When Hf1 Nb4 Ta3 (No. 229) is calculated with r²SCAN, the K_0 is 173 GPa.
When antifluorite K2O is calculated with r²SCAN, the K_0 is 33 GPa.